Calculated properties

Within AM05, MnFeCo$_2$ (space group #119) is found to have an electronic DOS in a window of about ±0.4 eV centered on the Fermi energy of 1.714 states/eV per atom, a spin polarization near the Fermi level of 10.08 % and a max. atomic spin moment m$_s$ of 1.004 μ_B. Within hybrid DFT (HSE06), a neutral Au antisite on the Cu site in LaAuCu$_4$ (space group #216) (24-atom cell) is found to have an electronic DOS in a window of about ±0.4 eV centered on the Fermi energy of 0.357 states/eV per atom. Within DFT (r2SCAN), Fe incorporated on the Co sublattice in YCo$_2$SiP (space group #107) (1 in 10) (remark: doubtful) is found to have an electronic DOS in a window of about ±0.4 eV centered on the Fermi energy of 0.499 states/eV per atom, a spin polarization near the Fermi level of 22.22 %, a net μ$_{spin}$ per cell of 3.632 μ_B and a max. atomic spin moment m$_s$ of 0.836 μ_B. A neutral Sn antisite on the Ag site (site 2 of 2) in Ag$_2$SnSb (space group #11) (32-atom cell) was studied in DFT (PBEsol), where its electronic DOS in a window of about ±0.4 eV centered on the Fermi energy equals 0.377 states/eV per atom. MgRh$_2$Zn$_3$Si$_2$ (space group #156) was studied in DFT (PBEsol), where its electronic DOS in a window of about ±0.4 eV centered on the Fermi energy equals 0.204 states/eV per atom. Within DFT (r2SCAN), Ta$_2$Rh$_2$GaAl (space group #38) is found to have an electronic DOS in a window of about ±0.4 eV centered on the Fermi energy of 0.477 states/eV per atom. A neutral O vacancy defect (next to 1 Ir) in K$_2$IrO$_4$ (space group #12) (28-atom cell) was studied in r²SCAN+D3(BJ)-ATM, where its electronic DOS in a window of about ±0.4 eV centered on the Fermi energy equals 0.310 states/eV per atom, its spin polarization near the Fermi level equals 91.71 % and its net μ$_{spin}$ per cell equals 6 μ_B. Within DFT (LDA), S incorporated on the N sublattice (site 2 of 6) in Hf$_4$Ti$_3$CN$_6$ (space group #160) (16.7% S) is found to have an electronic DOS in a window of about ±0.4 eV centered on the Fermi energy of 0.377 states/eV per atom. V$_6$MoSi (space group #200) was studied in hybrid DFT (HSE06), where its electronic DOS in a window of about ±0.4 eV centered on the Fermi energy equals 0.590 states/eV per atom. Within DFT (r2SCAN), Cd incorporated on the Ag sublattice in Ag$_3$Sn (space group #221) (1 in 24) is found to have an electronic DOS in a window of about ±0.4 eV centered on the Fermi energy of 0.286 states/eV per atom. Within r²SCAN+rVV10, neutral C in an interstitial position in NiAuSn$_4$ (space group #123) (24-atom cell) is found to have an electronic DOS in a window of about ±0.4 eV centered on the Fermi energy of 0.416 states/eV per atom. Within hybrid DFT (HSE06), Ge incorporated on the As sublattice in Al$_2$PAs (space group #187) (1 in 9) is found to have an electronic DOS in a window of about ±0.4 eV centered on the Fermi energy of 0.148 states/eV per atom. Within DFT (r2SCAN), MnPd$_5$Ni$_6$ (space group #25) is found to have an electronic DOS in a window of about ±0.4 eV centered on the Fermi energy of 1.050 states/eV per atom, a spin polarization near the Fermi level of -63.67 % and a max. atomic spin moment m$_s$ of 3.687 μ_B. Within DFT (LDA), Sb incorporated on the Bi sublattice (5-fold site) in BaRhPdBi$_2$ (space group #2) (1 in 12) is found to have an electronic DOS in a window of about ±0.4 eV centered on the Fermi energy of 0.614 states/eV per atom. Re incorporated on the Si sublattice in fluorite-type cobalt disilicide (space group #225) (1 in 16) was studied in WC, where its electronic DOS in a window of about ±0.4 eV centered on the Fermi energy equals 0.317 states/eV per atom. Hf$_{10}$PtSb$_5$ (space group #5) was studied in TM, where its electronic DOS in a window of about ±0.4 eV centered on the Fermi energy equals 0.649 states/eV per atom. Within DFT (r2SCAN), La$_2$NiGa$_{10}$ (space group #139) is found to have an electronic DOS in a window of about ±0.4 eV centered on the Fermi energy of 0.255 states/eV per atom. Ir substituting for Cr in C11b Cr2Al (space group I4/mmm) (1 in 18) was studied in hybrid DFT (HSE06), where its electronic DOS in a window of about ±0.4 eV centered on the Fermi energy equals 0.411 states/eV per atom. A neutral Ag antisite on the Au site (next to 4 Ag and 8 Au) in Au$_2$Ag (space group #141) (24-atom cell) was studied in DFT (r2SCAN) (remark: doubtful), where its electronic DOS in a window of about ±0.4 eV centered on the Fermi energy equals 0.287 states/eV per atom. CuCr$_2$Te$_4$ (space group #141) was studied in optB86b-vdW, where its electronic DOS in a window of about ±0.4 eV centered on the Fermi energy equals 0.314 states/eV per atom, its spin polarization near the Fermi level equals 40.84 % and its max. atomic spin moment m$_s$ equals 2.991 μ_B. In the lab, CuCr2Te4 (spinel, Fd-3m) shows an ordered moment of 3.1118 μB (for Cr, 4.2 K, B site). SmCoGa5 (space group P4/mmm) was studied in BEEF-vdW (remark: not the ground state), where its electronic DOS in a window of about ±0.4 eV centered on the Fermi energy equals 1.156 states/eV per atom, its spin polarization near the Fermi level equals 66.11 % and its max. atomic spin moment m$_s$ equals 5.398 μ_B. Within OFR2, HfTi$_7$Zn$_4$N$_4$ (space group #12) (close pair) is found to have an electronic DOS in a window of about ±0.4 eV centered on the Fermi energy of 0.508 states/eV per atom. Within N12, Au incorporated on the Pt sublattice in PtPdGe$_4$ (space group #166) (1 in 4) is found to have an electronic DOS in a window of about ±0.4 eV centered on the Fermi energy of 0.436 states/eV per atom. Within hybrid DFT (HSE06), Mg$_{10}$LaPd$_2$ (space group #2) is found to have an electronic DOS in a window of about ±0.4 eV centered on the Fermi energy of 0.433 states/eV per atom. Within hybrid DFT (HSE06), a neutral Zr vacancy defect in ScZrTiAl (space group #129) (32-atom cell) is found to have an electronic DOS in a window of about ±0.4 eV centered on the Fermi energy of 0.786 states/eV per atom. La$_3$RhIn$_4$ (space group #229) was studied in HISS, where its electronic DOS in a window of about ±0.4 eV centered on the Fermi energy equals 0.804 states/eV per atom. Within hybrid DFT (HSE06), Co substituting for Cr in Sc2CrC2 (space group C2/m) (1 in 6) is found to have an electronic DOS in a window of about ±0.4 eV centered on the Fermi energy of 0.399 states/eV per atom. Within DFT (r2SCAN), La$_2$Pd$_2$Pb (space group #127) is found to have an electronic DOS in a window of about ±0.4 eV centered on the Fermi energy of 0.554 states/eV per atom. Within DFT (PBEsol), a neutral Zr antisite on the Hf site in HfZr$_3$CN$_3$ (space group #99) (32-atom cell) is found to have an electronic DOS in a window of about ±0.4 eV centered on the Fermi energy of 0.290 states/eV per atom. CuAgIn$_2$Sn$_2$Se$_8$ (space group #44) was studied in optB88-vdW, where its electronic DOS in a window of about ±0.4 eV centered on the Fermi energy equals 0.346 states/eV per atom. HfTi$_5$N$_4$ (space group #2) was studied in hybrid DFT (HSE06), where its electronic DOS in a window of about ±0.4 eV centered on the Fermi energy equals 0.384 states/eV per atom. A neutral Pt antisite on the Te site (site 1 of 2) in Pt$_5$Se$_6$Te$_4$ (space group #2) (30-atom cell) was studied in hybrid DFT (HSE06), where its electronic DOS in a window of about ±0.4 eV centered on the Fermi energy equals 0.167 states/eV per atom.